DFT results

[PBE0] scandium orthotantalate (Pc): theoretical widest DOS gap near the Fermi level E_F = 4.970 eV, theoretical electronic gap between occupied and empty levels = 4.970 eV